Compound & Case & Method & Remark & Surface excess energy per unit area relative to the parent crystal and gaseous NH3 at 0 K, averaged over both sides [J/m^2] & Energy with respect to the bulk monoclinic (P21/c) phase and isolated NH3 at 0 K [meV per cation] \\
\hline
t-HfO2 (110) slab in vacuum (P42/nmc, 6 cation layers) & Miller indices referred to a 3.6 × 3.6 × 5.2 Å cell, 2 NH3 adsorbed per 26 Å² surface cell on each side & LDA on r²SCAN+rVV10 geometries & not checked against measurements; the film left that phase as it relaxed, and what it became depends on the search; the phase may yet survive in DFT & 0.033 & 123.6 \\